Calculated properties

Task: estimate the r2SCAN+rVV10 result for Sc8HfN6 [R-3].
Answer: bulk modulus 138 GPa

Q: What does RPBE give for the (10-10) facet of CeCo3Cu2 [P6/mmm]?
A: The adsorption energy of H by RPBE is -0.86 eV.

Task: estimate the r2SCAN result for chalcopyrite zinc silicon phosphide [I-42d].
Answer: density 3.41 g/cm³ and cohesive energy 3.63 eV/atom
In the lab, it shows a density of 3.39 g/cm³ (X-ray).

Q: What does r2SCAN+rVV10 give for WMo<sub>7</sub>Se<sub>16</sub> [Cm]?
A: The magnetic moment is 0.00 μB per atom.

Task: estimate the r2SCAN result for Mg<sub>4</sub>PdGa [I422].
Answer: bulk modulus 64 GPa

Q: What does r2SCAN give for the L12 NiPt<sub>3</sub> (111) surface [Pm-3m]?
A: The work function is 5.28 eV.

Q: What does r2SCAN give for the Tb<sub>2</sub>PtAl<sub>4</sub>Si<sub>2</sub> (001) surface [I4/mmm]?
A: The surface energy is 1.26 J/m².

Q: What does r2SCAN give for the Ca<sub>2</sub>SiSe<sub>4</sub> (010) surface [Pnma]?
A: The surface energy is 0.57 J/m².

Task: estimate the the study of adsorption in HSE06+D4 (starting from r2SCAN's structures) result for the Pd<sub>3</sub>Sn<sub>2</sub> (100) surface [Ibam].
Answer: adsorption energy of CO by HSE06+D4 -1.767 eV

Q: What does r2SCAN give for the neutral V<sub>Ba</sub> defect in BaAg<sub>2</sub> [P6/mmm] (Ba-rich limit)?
A: The formation energy is 2.76 eV.

Task: estimate the r2SCAN result for magnesium pyrosulfate [P2<sub>1</sub>2<sub>1</sub>2<sub>1</sub>].
Answer: magnetic moment 0.00 μB per atom

Q: What does r2SCAN give for Na<sub>2</sub>GeTeO<sub>6</sub> [R3]?
A: The formation energy is -1.68 eV per atom.